DFT results

We ran PET-OMAD-S (machine-learned potential) on Ta4W2Mo3 (space group P-3m1) and found that its minimum optical phonon frequency ω_min at the Γ point (imaginary modes negative) is 88.35 cm^-1.
When CsIF (space group I4/mmm) is calculated with WC, the minimum optical phonon frequency ω_min at the Γ point (imaginary modes negative) is 35.97 cm^-1.